Simulation summary

r2SCAN+U gives dysprosium vanadium oxide (DyVO3) [P21/c, #14] a formation energy of -3.31 eV/atom.
r2SCAN+SOC gives the Co-Ni-Pd compound CoNi3Pd [P21/m, #11] an orbital moments (spins along [1 0 −0.55], Co) of 0.085 μB, an orbital moments (spins along [1 0 −0.55], Pd) of 0.022 μB, an orbital moments (spins along [0.97 0 1], Co) of 0.083 μB and an orbital moments (spins along [0.97 0 1], Pd) of 0.024 μB.
r2SCAN predicts that CoY on an amorphous SiO2 substrate (remark: a learned potential made the glass) has a unrelaxed work of separation of 1.989 J/m².
r2SCAN with HSE06 band edges gives a silicon atom occupying a vanadium lattice site (Si_V) in LaV2O6(IO3) [Pbcm, #57] (Wyckoff position 4c at (0.47, 0.25, 0), chemical potentials set by the host's decomposition phases) (remark: further charges may be stable) a formation energy with Fermi level at valence band top (charge 0) of 1.94 eV and a formation energy with Fermi level at valence band top (charge -1) of 3.33 eV.
r2SCAN+U gives copper magnesium iridium oxide (CuMg2IrO6) [P21/c, #14] a field gradient Vzz (Ir) of 17.2 ×10²¹ V/m², a field gradient's asymmetry (Ir) of 0.83, a quadrupole coupling size (Ir) of 339 MHz and a highest NQR line (Ir) of 188 MHz.
r2SCAN with HSE06 band edges predicts that a manganese atom occupying a copper lattice site (Mn_Cu) in CuGa3As2Se2 [P-4m2, #115] (optimal growth conditions for forming the defect) (remark: further charges may be stable) has a formation energy with Fermi level at valence band top (charge +1) of -0.27 eV.
r2SCAN+SOC predicts that Y6CrTe2 [P-62m] has a magnetic anisotropy energy of -0.19 meV per magnetic atom.
HSE06+SOC predicts that holes in BaSr3Ge2 [Pmc21] has a Seebeck coefficient at 300 K (doping 1e+21 per cm³) of 45 μV/K.
r2SCAN gives the Mössbauer hyperfine parameters of 197Au in Zr-Ti-Au compound Zr2TiAu [P42/mmc, #131] a quadrupole splitting (Au) of -0.41 mm/s, a field gradient Vzz (Au) of -3.50 ×10²¹ V/m² and a field gradient's asymmetry (Au) of 0.76.
r2SCAN predicts that IrTi on amorphous SiO2 (remark: a learned potential made the glass) has a unrelaxed work of separation of 1.818 J/m².
r2SCAN+rVV10 gives the cubic ZrRh3(111)/orthorhombic Si2N2O(100) interface an interface dipole of -1.14 eV.
r2SCAN gives CoCN2 [P63/mmc] (at 300 K) a lattice thermal conductivity (a) of 8.6 W/(m K), a lattice thermal conductivity (b) of 8.6 W/(m K) and a lattice thermal conductivity (c) of 12 W/(m K).
r2SCAN+SOC predicts that Y2Mn2B2C [C2/m] has an orbital moments (spins along [0.92 0 1], Y) of -0.002 μB, an orbital moments (spins along [0.92 0 1], Mn) of 0.024 μB, an orbital moments (spins along [−0.11 0 1], Y) of -0.004 μB and an orbital moments (spins along [−0.11 0 1], Mn) of 0.002 μB.
r2SCAN gives the Rh-Pt-In compound RhPtIn2 [P4/mmm, #123] a field gradient Vzz (Pt) of 12.3 ×10²¹ V/m² and a field gradient's asymmetry (Pt) of 0.00.
r2SCAN gives the Ru-Rh-Pt compound RuRhPt [Imm2, #44] a field gradient Vzz (Pt) of -1.05 ×10²¹ V/m² and a field gradient's asymmetry (Pt) of 0.85.
r2SCAN predicts that Mg2TiSnO6 [R3] has a rms displacement along one axis at 298 K (Mg) of 0.070 Å, a rms displacement along one axis at 298 K (Ti) of 0.057 Å, a rms displacement along one axis at 298 K (Sn) of 0.054 Å and a rms displacement along one axis at 298 K (O) of 0.069 Å.